Calculated properties

LiSbSe₂, Cl_Se (6-fold site) in a sheet, 1 of 16 replaced / PBEsol (remark: doubtful) / work function φ 4.5 eV
monoclinic In₄B₂AsP₅ [Cm] / r2SCAN (remark: doubtful: it includes the strain energy of another functional's geometry) / ΔHf -0.2 eV per atom